Simulation summary

Within DFT-PBE, ScMg<sub>3</sub> in Pm-3m (fixed ScIn<sub>3</sub> cell) is found to have an average DOS within approximately ±0.2 eV of the Fermi level of 0.922 states/eV per atom, a Hill-averaged shear modulus G<sub>H</sub> of 16.12 GPa, a Young's modulus (Voigt–Reuss–Hill average) of 42.87 GPa, an elastic constant C<sub>11</sub> of 45.54 GPa, an elastic constant C<sub>12</sub> of 40.26 GPa and an elastic constant C<sub>44</sub> of 41.92 GPa.

NaLiTa<sub>2</sub>O<sub>6</sub> in R3 was studied in DFT (LDA), where its calculated minimum direct band gap equals 3.322 eV.